Calculated properties

CuAu-I ordered In$_{0.5}$Ga$_{0.5}$As [No. 115] was studied in strained cells' stresses (r2SCAN+rVV10), where its P-wave modulus (AMSET input) equals 114 GPa.